Computed values

MoNbCN (Pmm2) by SCAN → electronic DOS in a window of about ±0.2 eV centered on the Fermi energy 0.135 states/eV per atom
tetragonal Ca₃Cr₂O₆ (No. 139) by PBE+U → a-axis lattice constant 3.872 angstrom, unit-cell edge length c 18.84 angstrom
monoclinic Sn₃S₄Se₂ (No. 8), (001) biaxial strain, ε∥ = -2.25%, ε⊥ = 0 by LDA → direction-averaged hole mass mh (harmonic mean) 0.739 m_e
tetragonal SrCaPI (No. 123) by WC (remark: without LO-TO splitting) → highest phonon wavenumber at q = 0 (without LO–TO splitting) 210 cm⁻¹
tetragonal Ga₂InPAs₂ (No. 119) by PBEsol → electron effective mass m* 0.03 m_e
corundum-type In₂S₃ by rev-vdW-DF2 (remark: doubtful: the gap is so narrow that the bands may be crossed or inverted) → calculated Eg 0.1 eV; vs experiment: In2S3 (β, I41/amd): band gap = 2.0 eV (direct)
trigonal SrCd₂Sb₂ (No. 164), +2.25% isotropic strain within the (101̄0) plane by PBE → electronic DOS in a window of about ±0.2 eV centered on the Fermi energy 0.026 states/eV per atom, elastic strain energy 6.084 meV atom⁻¹, mean in-plane stress (negative in compression) 1.466 GPa
trigonal TiNbAlC (No. 164) by WC (remark: doubtful: the k-mesh, or the interpolation on it, may be too coarse) → electronic DOS in a window of about ±0.2 eV centered on the Fermi energy 0.293 states/eV per atom
trigonal ordered Sn₁.₂₅Ge₀.₇₅C (No. 156) by MACE-MPA-0 (machine-learned potential) → formation energy per atom 0.5 eV atom⁻¹
GeSi3 (P3m1), +0.8% uniaxial strain along [0001] by MACE-MPA-0 (machine-learned potential) → elastic strain energy 0.752 meV atom⁻¹, longitudinal stress in uniaxial tension (+) or compression (−) 1.417 GPa
dolomite-type MgCdC₂O₆, +3.6% shear deformation between [11̄00] and [0001] by PBE (remark: doubtful) → direction-averaged hole mass mh (harmonic mean) 2.908 m_e
MnGeO3 (R3c) by PBE → largest atomic spin magnetic moment 4.386 μB; vs experiment: MnGeO3 (orthopyroxene (enstatite type), Pbca): ordered moment = 4.04 μB (for Mn, 4.2 K, second Mn sublattice, neutron diffraction)
tetragonal Cs₂AgAsCl₆ (No. 123) by PET-MAD-S 1.6 (machine-learned potential) (remark: without LO-TO splitting) → highest phonon wavenumber at q = 0 (without LO–TO splitting) 246 cm⁻¹
trigonal Al₂S₃ (No. 164) by PBE+D3(BJ) (remark: without LO-TO splitting) → highest phonon wavenumber at q = 0 (without LO–TO splitting) 473 cm⁻¹
AgCd2CCl (Imma), Cm order by optB88-vdW (remark: doubtful: it includes the strain energy of another functional's geometry) → formation energy per atom 0.2 eV atom⁻¹
trigonal Na₂AgI₃ (No. 164), (0001) biaxial strain, ε∥ = +1.6%, ε⊥ = 0 by SevenNet-0 (machine-learned potential) (remark: without LO-TO splitting) → highest phonon wavenumber at q = 0 (without LO–TO splitting) 150 cm⁻¹